According to r2SCAN, Rb5AlO4 (space group P2_1/c, No. 14) (temperature: 100) has a largest principal value of the r2SCAN BTE lattice thermal conductivity tensor at 100 K of 1.23 W/mK, an average lattice thermal conductivity κ_L at 100 K without isotope scattering (Boltzmann transport equation, r2SCAN) of 1.18 W/mK, a proportion of heat-carrying phonon scattering due to four-phonon interactions in an r2SCAN BTE calculation at 100 K of 5.9 %, a phonon mean-free-path at a normalised accumulated thermal conductivity of 0.5 at 100 K (Peierls–Boltzmann equation, r²SCAN) of 24.3 nm, a r2SCAN-BTE κ_l ∥ a at 100 K of 1.16 W/mK and a component of the lattice thermal conductivity tensor along b at 100 K (DFT-r2SCAN, BTE) of 1.23 W/mK. According to r2SCAN, PtSe2 (space group Fd-3m, No. 227) (temperature: 100) has a largest principal value of the r2SCAN BTE lattice thermal conductivity tensor at 100 K of 97.38 W/mK, an average lattice thermal conductivity κ_L at 100 K without isotope scattering (Boltzmann transport equation, r2SCAN) of 108.00 W/mK, a proportion of heat-carrying phonon scattering due to four-phonon interactions in an r2SCAN BTE calculation at 100 K of 1.3 %, a phonon mean-free-path at a normalised accumulated thermal conductivity of 0.5 at 100 K (Peierls–Boltzmann equation, r²SCAN) of 1771.2 nm, a r2SCAN-BTE κ_l ∥ a at 100 K of 97.38 W/mK and a component of the lattice thermal conductivity tensor along b at 100 K (DFT-r2SCAN, BTE) of 97.38 W/mK.